DFT results

Crystal, Symmetry, System, Method, Remark, Principal component of A(¹⁷O) with the smallest absolute value [MHz], ¹⁷O principal hyperfine coupling constant (middle by magnitude) [MHz], Largest-magnitude principal value of the ¹⁷O hyperfine tensor [MHz], Core contribution to the ¹⁷O Fermi contact term [MHz]
HfZrO4, Pc, "Y on Hf's site, polar orthorhombic phase, Hf and Zr in alternate (001) planes, charge +1, spin 1, about C1 symmetry, nucleus: O with 2 Zr at 2.06 to 2.36 Å, 1 Hf at 2.17 Å and 1 O at 2.29 Å, 2.8 Å from the atom with the most spin", DFT-HSE06, "a lower, rearranged state exists; the defect's images may have set the spin's place", 7.78, 8.70, -89.2, 28.0
hexagonal La2O3, P-3m1, "Hf on La's site next to interstitial O, charge 0, spin 1/2, about Cs symmetry, nucleus: O with 1 Hf at 2.02 Å, 1 O at 2.13 Å and 2 La at 2.47 Å, part of the defect, 2.13 Å from the atom with the most spin", DFT-HSE06, this charge is never the stable one, -3.60, -4.94, -225, 63.3
monoclinic Ga2O3, -, "Ga-site Fe paired with Ga-site Sn, charge +1, spin 5/2, on the Ga site with 6 O at a mean 2.00 Å and the Ga site with 6 O at a mean 2.00 Å, about C1 symmetry, nucleus: O with 2 Ga at 1.84 to 1.94 Å and 1 Fe at 1.96 Å, 1.96 Å from the atom with the most spin", DFT-HSE06, -, -9.19, -11.9, -18.1, 3.60
corundum (Al2O3), -, "Al-site Ca paired with Al-site Zr, charge +1, spin 1/2, about C1 symmetry, nucleus: O with 4 Al at 1.86 to 1.98 Å, 2.61 Å from the atom with the most spin", DFT-HSE06, -, 1.11, 1.14, -11.8, 3.37
monoclinic HfO2, P21/c, "F on O's site next to S on O's site, charge 0, spin 1/2, on the O site with 3 Hf at a mean 2.08 Å and the O site with 3 Hf at a mean 2.08 Å, about C1 symmetry, nucleus: O with 4 Hf at 2.12 to 2.28 Å, 2.14 Å from the atom with the most spin", DFT-HSE06, this charge is never the stable one, 5.75, 8.38, -14.0, 3.45
monoclinic ZrO2, P21/c, "Os on Zr's site, charge +1, spin 3/2, about C1 symmetry, nucleus: O with 1 Os at 2.04 Å and 3 Zr at 2.23 to 2.52 Å, 2.04 Å from the atom with the most spin", DFT-HSE06, -, 3.71, -4.98, -7.99, 4.00
hafnon (HfSiO4), -, "Si-site P paired with Hf-site Y, charge +1, spin 1/2, about Cs symmetry, nucleus: O with 1 Si at 1.69 Å, 1 Hf at 2.25 Å and 1 Y at 2.48 Å, with the most spin", DFT-HSE06, -, 63.9, 64.6, -263, 91.6
low quartz (SiO2), -, "O-site N paired with Si-site Zr, charge +2, spin 1/2, about C1 symmetry, nucleus: O with 1 N at 1.32 Å, 1 Si at 1.74 Å and 1 Zr at 2.89 Å, 1.32 Å from the atom with the most spin", DFT-HSE06, -, 17.2, 20.8, -138, 42.1